Calculated properties

Nb2SSe3 in P-6m2, neutral S-on-Se antisite (site 3 of 3), 36-atom cell, from the pure elements by HSE06+D3(BJ) (remark: doubtful: it includes the strain energy of another functional's geometry) => formation energy -0.38 eV
Sc8Ge3BiTe4 in R-3m, neutral Ge-on-Te antisite defect (site 2 of 2), 32-atom cell, from the pure elements by LDA (remark: doubtful: it includes the strain energy of another functional's geometry) => formation energy 2.15 eV
Sr3CaF8 in I4/mmm, neutral native F interstitial, 48-atom cell, from the pure elements by r2SCAN => formation energy 0.54 eV
KCu2TaSe4 in Pm, neutral O interstitial, 32-atom cell, from the pure elements by PBEsol => formation energy -1.27 eV
Sc5PtPd2 in Fmmm, neutral Sc-on-Pt antisite defect, 32-atom cell, from the pure elements by HSE06 (remark: doubtful: it includes the strain energy of another functional's geometry) => formation energy 3.83 eV
Sn3Br2I4 in P-3m1, neutral I vacancy defect (site 2 of 2), 36-atom cell, from the pure elements by PBEsol (remark: doubtful: it includes the strain energy of another functional's geometry) => formation energy 2.47 eV
CaRhZn in C2/m, neutral Rh-on-Zn antisite defect, 36-atom cell, from the pure elements by vdW-DF-cx (remark: doubtful: it includes the strain energy of another functional's geometry) => formation energy 0.05 eV
BaPtAl2 in R3m, neutral Al vacancy defect (site 2 of 2), 32-atom cell, from the pure elements by HSE06 (remark: doubtful: it includes the strain energy of another functional's geometry) => formation energy 1.22 eV
Cu6NbWTe8 in P-4m2, neutral Te-on-Cu antisite defect (site 2 of 3), 32-atom cell, from the pure elements by BEEF-vdW (remark: doubtful: it includes the strain energy of another functional's geometry) => formation energy 2.40 eV
PbSnSTe in P-1, neutral Te vacancy defect (next to 2 Pb and 4 Sn), 32-atom cell, from the pure elements by r2SCAN (remark: doubtful) => formation energy 1.84 eV
Zr6CoAs2 in P31m, neutral Co interstitial, 27-atom cell, from the pure elements by AM05 (remark: doubtful: it includes the strain energy of another functional's geometry) => formation energy 0.95 eV
NbCrN in P4/nmm, neutral N vacancy defect, 24-atom cell, from the pure elements by r2SCAN+SOC => formation energy 2.92 eV
TiPtCuAl in F-43m, neutral Al-on-Pt antisite defect, 32-atom cell, from the pure elements by PET-OMat-S (machine-learned potential) => formation energy 2.21 eV
Ba2PdZn3Ga4 in P-4m2, neutral Ba vacancy defect, 30-atom cell, from the pure elements by BEEF-vdW (remark: doubtful: it includes the strain energy of another functional's geometry) => formation energy 2.75 eV
CsVN2 in Fd-3m, neutral vanadium vacancy defect, 32-atom cell, from the pure elements by r2SCAN => formation energy 12.01 eV
Co2Pt6Ni in Fmmm, neutral Ni-on-Co antisite defect, 27-atom cell, from the pure elements by SevenNet-0 (machine-learned potential) => formation energy 0.04 eV